DFT results

the transition state of the gas-phase ligand exchange RhCl3 + SiH2Cl2 → RhHCl2 + SiHCl3, singlet path by ωB97X-D3(BJ) → r(Rh–Cl) for the bond being broken 2.30 Å, Mayer bond order of the breaking Rh–Cl bond 0.85, r(Si–H) for the bond being broken 2.00 Å, Mayer bond order of the breaking Si–H bond 0.22, Rh-H distance (forming bond) 1.52 Å, forming-bond Rh-H Mayer BO 0.70